Task: estimate the r2SCAN result for CuAu3Ag2In4Sn2 (Fmm2).
Answer: formation energy -0.12 eV/atom

Q: What does HSE06 give for a neutral Si-site vacancy (site 10 of 12) in GeSi3 (Pm) (32-atom cell, Ge-rich) (remark: doubtful: it includes the strain energy of another functional's geometry)?
A: The formation energy is 3.21 eV.

Q: What does PET-OMat-S (machine-learned potential) give for Nb4WGe3 (I4/mcm)?
A: The elastic constant C44 is 73.04 GPa, the Poisson's ratio (Hill average) is 0.281, the longitudinal speed of sound in a polycrystal is 5.686 km/s, the transverse speed of sound in a polycrystal is 3.137 km/s and the elastic Debye temperature is 407.6 K.

Task: estimate the r²SCAN+rVV10 result for Co3Pd (I4/mmm).
Answer: net magnetic moment 1.53 μB/atom